First-principles data

r²SCAN run on Sc₃ZrSn₂ (P4̄m2) finished: E_f = -0.63 eV atom⁻¹
r²SCAN+rVV10 run on C₁₂H₂AgCl₂N₄ (P2/c) finished: main component Vzz of the EFG tensor at Cl = 35.9 ×10²¹ V/m², quadrupole asymmetry parameter for chlorine = 0.13, absolute value of the nuclear quadrupole coupling constant of chlorine = 71.0 MHz, highest Cl NQR frequency = 35.6 MHz
r²SCAN+rVV10 run on K3CuP2S7 (P21/c) finished: energy separation between the two highest valence bands = 0.00 eV
r²SCAN run on Ni₃AgO (Pm3̄m) finished: ⟨q_Bader⟩(Ni) = 0.45 e, ⟨q_Bader⟩(Ag) = -0.21 e, ⟨q_Bader⟩(O) = -1.13 e
r²SCAN run on CaAu₂Zn₄ (P4₂/mnm) finished: density of states at the Fermi level = 0.30 per eV per atom
r²SCAN+U run on ordered PuBr₁.₅Cl₀.₅ (C2/m) finished: Cl 3p orbital occupancy per atom = 5.3, barycentre of the filled part of the Cl 3p band referenced to the valence band edge Ev = -6.41 eV
r²SCAN+rVV10 run on BaAc₂I₈ (C2/m) finished: Ba 5p orbital occupancy per atom = 6.0, barycentre of the filled part of the Ba 5p band referenced to the valence band edge Ev = -12.50 eV, Ac 6d orbital occupancy per atom = 1.8, Ac 5f orbital occupancy per atom = 0.5, barycentre of the filled part of the Ac 5f band referenced to the valence band edge Ev = -2.58 eV, I 5p orbital occupancy per atom = 5.4
r²SCAN run on Ti₅WIr₄ (P4/mmm) finished: Ti 3d orbital occupancy per atom = 2.8, occupied Ti 3d band centre relative to EF = -2.87 eV, W 5d orbital occupancy per atom = 5.2, occupied W 5d band centre relative to EF = -2.02 eV, Ir 5d orbital occupancy per atom = 8.0, occupied Ir 5d band centre relative to EF = -3.89 eV